ordered KAl0.5In0.5Sb in P2/m, 2 + 2 superlattice; SG4; calculated band-gap energy 0.2 eV